Calculations on W randomly substituted for Mo in molybdenum (Im-3m, cubic) (defect-to-lattice-site ratio 6.0:100) with DFT-PBEsol yield a d<sub>min</sub>(W–W) of 2.70 Å, a d<sub>min</sub>(W–Mo) of 2.70 Å and a d<sub>min</sub>(Mo–Mo) of 2.70 Å.